Simulation summary

[r²SCAN+rVV10 with HSE06 band edges] BaGe2As2 in P4_2mc, vacant As site, in the growth that favours it most: formation energy with Fermi level at valence band top (charge +1) = 1.42 eV, formation energy with Fermi level at valence band top (charge 0) = 1.47 eV, formation energy with Fermi level at valence band top (charge -1) = 1.67 eV
[r²SCAN with HSE06 band edges] lutetium orthotantalate (LuTaO4) in I4_1/a, H interstitial, in the growth that favours it most: formation energy with Fermi level at valence band top (charge +1) = -1.72 eV, formation energy with Fermi level at valence band top (charge -1) = 6.33 eV